Simulation summary

compound & space group & system & theory & result & experimental value \\
\hline
ZnFeNiO₄ & Imma, orthorhombic & under biaxial strain of -0.5% in the (100) plane & DFT-PBE & a 5.831 Å; unit cell dimension b 5.797 Å; lattice constant c 8.321 Å; calculated density 5.760 g/cm³; ⟨dNN⟩ 1.921 Å; minimum first-shell distance around Ni 1.974 Å & - \\
FeCo₃PtNi₃ & P4̄m2, tetragonal & - & DFT-PBEsol & a 3.574 Å; lattice constant c 6.974 Å; calculated density 11.26 g/cm³; ⟨dNN⟩ 2.473 Å; minimum first-shell distance around Pt 2.527 Å; longest Pt bond length in the first coordination shell 2.540 Å & - \\
SnGeSb4Te8 & - & sheet, -1.6% uniaxial strain in its plane, at right angles to a shortest lattice vector & DFT-PBE & a 4.326 Å; unit cell dimension b 7.352 Å; ⟨dNN⟩ 2.987 Å; vertical distance between the top and bottom atoms 11.42 Å; minimum first-shell distance around Ge 2.788 Å; longest Ge bond length in the first coordination shell 2.838 Å & - \\
NbVO₅ & Pmn2₁, orthorhombic & uniaxial [010] strain of -3% & DFT (r2SCAN) & a 3.713 Å; unit cell dimension b 3.885 Å; lattice constant c 12.44 Å; calculated density 4.143 g/cm³; ⟨dNN⟩ 1.773 Å; minimum first-shell distance around Nb 1.790 Å & - \\
cubic perovskite CaMoO₃ & Pm3̄m, cubic & at a pressure of 2 GPa & DFT-PBEsol & a 3.897 Å; calculated density 5.165 g/cm³; ⟨dNN⟩ 2.110 Å; ⟨dNN⟩ (Ca site, 12-fold coordination) 2.755 Å & CaMoO3 (perovskite type, Pnma) at ambient pressure: density 5.171 g/cm³ (X-ray cell volume) \\
Pb2TiSnO6 & P4mm & +0.5% uniaxial strain along [001] & DFT-PBEsol & a 3.986 Å; lattice constant c 8.215 Å; calculated density 8.610 g/cm³; ⟨dNN⟩ 2.078 Å; minimum first-shell distance around O 1.813 Å; longest O bond length in the first coordination shell 2.126 Å & - \\
BiBr₃ & C2/m, monoclinic & - & PBE+D3(BJ) & a 7.154 Å; unit cell dimension b 12.39 Å; lattice constant c 6.846 Å; calculated density 5.233 g/cm³; ⟨dNN⟩ 2.885 Å; cell angle beta (conventional cell) 110.1 degrees & BiBr3 (P21/c): density 5.72 g/cm³ (298 K) \\
MnNiF₄ & Cmmm, orthorhombic & under biaxial strain of +2.25% in the (100) plane & DFT-PBEsol & a 6.588 Å; unit cell dimension b 6.874 Å; lattice constant c 3.217 Å; calculated density 4.322 g/cm³; ⟨dNN⟩ 2.040 Å; minimum first-shell distance around Ni 2.044 Å & - \\